Calculated properties

| Formula | System | Method | Remark | Result |
|---|---|---|---|---|
| reaction Al(N(CH3)2)3Cl* → Al(N(CH3)2)3* + Cl* on Al/Cu-terminated θ-CuAl2(101) | - | harmonic transition-state theory on optB88-vdW//rev-vdW-DF2 | the same calculation in rev-vdW-DF2 missed its lab check on barriers | log10 of the backward rate constant in s⁻¹ (300 °C, per site at unit coverages) 4.6 |
| reaction Rh(cyclo[CCH2CH2CHCHCH2CH2CH])(EtCp)* → Rh(EtCp)* + cyclo[CCH2CH2CHCHCH2CH2CH]* on Rh(100) | - | harmonic transition-state theory on rev-vdW-DF2 | this method missed its lab check on barriers; a much lower path may exist; DFT didn't follow the whole path; the saddle is mainly another motion than the bond's breaking | log10 of the backward rate constant in s⁻¹ (300 °C, per site at unit coverages) -3.1 |
| reaction Mo(C6H6)(CO)3* + O* → Mo(cyclo[CCHCHCHCHCH])(CO)3* + OH* on Mo(110) | - | harmonic transition-state theory on r2SCAN+rVV10//rev-vdW-DF2 | the same calculation in rev-vdW-DF2 missed its lab check on barriers; an adsorbate's ring lies on the surface, and has nearly left its metal | log10 of the backward rate constant in s⁻¹ (300 °C, per site at unit coverages) -0.5 |
| elementary step SiH4* → SiH3* + H* on O-covered Ru(10-15) with 8.9 preadsorbed O atoms per nm² | 1.35 nm² of surface per periodic cell | harmonic transition-state theory on r2SCAN+rVV10//rev-vdW-DF2 | the same calculation in rev-vdW-DF2 missed its lab check on clean surfaces' barriers; the layer rearranges into a higher form than its reference, and a lower one may exist; the search may have missed a lower arrangement of the layer; the saddle is mainly another motion than the bond's breaking | log10 of the backward rate constant in s⁻¹ (300 °C, per site at unit coverages) 2.0; log10 of the reaction probability per collision from the gas (300 °C, if the layer doesn't block it) 0.0 |
| the reaction SiHCl3* → SiHCl2* + Cl* on Si-terminated CoSi2(111) precovered with 9.0 Cl per nm² | 1.12 nm² cell | harmonic transition-state theory on rev-vdW-DF2 | this method missed its lab check on clean surfaces' barriers; the surface itself rearranges; the layer rearranges into a higher form than its reference, and a lower one may exist; the barrier may be too high, as the path starts above the reactants' lowest state; the saddle has no imaginary mode on a rigid slab; may include a further rebuilding of the surface; the saddle is mainly another motion than the bond's breaking | log10 of the backward rate constant in s⁻¹ (300 °C, per site at unit coverages) -2.3 |
| the reaction CCHCHCC* → CHCHCC* + C* on Al/Co-terminated CoAl(110) | - | harmonic transition-state theory on rev-vdW-DF2 | this method missed its lab check on barriers | log10 of the backward rate constant in s⁻¹ (300 °C, per site at unit coverages) 2.9 |
| reaction Ir(MeCp)(cod)* + O* → Ir(cyclo[CH2CH2CHCHCH2CHCHCH])(MeCp)* + OH* on Ir(100) | cod: 1,5-cyclooctadiene | harmonic transition-state theory on rev-vdW-DF2 | this method missed its lab check on barriers; an adsorbate's ring lies on the surface, and has nearly left its metal; close to its periodic image, so may depend on the cell's size | log10 of the backward rate constant in s⁻¹ (300 °C, per site at unit coverages) -23.8 |
| the reaction Hf(NH2)(Cp)* + H* → Hf(NH2)* + CpH* on Hf/N-terminated HfN(100) | - | harmonic transition-state theory on optB88-vdW//rev-vdW-DF2 | the same calculation in rev-vdW-DF2 missed its lab check on barriers; close to its periodic image, so may depend on the cell's size; only an estimate, as no saddle converged | log10 of the backward rate constant in s⁻¹ (300 °C, per site at unit coverages) 11.4 |
| the reaction SiH3CH3* → SiH2CH3* + H* on Si-terminated Mo3Si(110) precovered with 17.7 Mo per nm² | 1.35 nm² cell | harmonic transition-state theory on rev-vdW-DF2 | this method missed its lab check on clean surfaces' barriers; an adsorbed state may be short-lived; no saddle, as the path falls straight to the products; may be too fast, as any rise to the separated fragments isn't counted; a reactant or product has no intact minimum; further bonds break past the saddle | log10 of the backward rate constant in s⁻¹ (300 °C, per site at unit coverages) -1.8 |
| surface SiH3CH3 splitting into CH3 and SiH3, all adsorbed, on Co/Si-terminated CoSi(100) precovered with 1.3 iPr-amd per nm² | 1.56 nm² cell, iPr-amd: N,N'-diisopropylacetamidinate | harmonic transition-state theory on r2SCAN+rVV10//rev-vdW-DF2 | the same calculation in rev-vdW-DF2 missed its lab check on clean surfaces' barriers; the barrier may be too high, as the path starts above the reactants' lowest state; the slab's lower magnetic state isn't used | log10 of the backward rate constant in s⁻¹ (300 °C, per site at unit coverages) 1.1; log10 of the reaction probability per collision from the gas (300 °C, if the layer doesn't block it) -1.7 |
| the reaction SiH3I* → SiH3* + I* on Ni/Si-terminated NiSi(010) (axes b < a < c) | - | harmonic transition-state theory on optB88-vdW//rev-vdW-DF2 | the same calculation in rev-vdW-DF2 missed its lab check on barriers; a pose with a barely broken bond is lower; it probably has a faster way to split | log10 of the backward rate constant in s⁻¹ (300 °C, per site at unit coverages) 6.1 |
| dissociation step *Al(CH3)3Cl → *Al(CH3)2Cl + *CH3 on the (111) facet of Ni | - | harmonic transition-state theory on r2SCAN+rVV10//rev-vdW-DF2 | the same calculation in rev-vdW-DF2 missed its lab check on barriers; a bond is so stretched that an adsorbate may be little more than its pieces; a pose with a barely broken bond is lower; only an estimate, as no saddle converged | log10 of the backward rate constant in s⁻¹ (300 °C, per site at unit coverages) 9.2 |